Simulation summary

* AgCu3Ni2Sn2 (Amm2), at 8 GPa: MACE-MPA-0 (machine-learned potential) volume per atom 13.9 Å³ per atom